| Compound | Case | Method | Remark | Result |
|---|---|---|---|---|
| GeSe in the amorphous state | reaction Ge-Ge + H2 → Ge-H + H-Ge of one molecule with one Ge-Ge bond, at one 2.52 Å bond picked as typical, with the attacked Ge bonded to 4 Ge, and the leaving Ge to 2 Se and 2 Ge at angles of 85°, 114° and 120° to the bond | PBE0-D3(BJ) on r²SCAN+rVV10 geometries | a learned potential made the glass | theoretical band gap at Γ of the host cell before the molecule is added 1.97 eV; theoretical E_g(Γ) of the cell in the reactant complex 1.98 eV; theoretical zone-center band gap of the reacted supercell 2.02 eV |
| gas-phase dissociation SbCl2(OtBu)⁺ → SbCl2 + OtBu⁺ (rearranged) | - | ωB97M-V//ωB97X-D3(BJ) | not checked against measurements; the ion is at best metastable | dissociation energy (T = 0 K) -0.45 eV |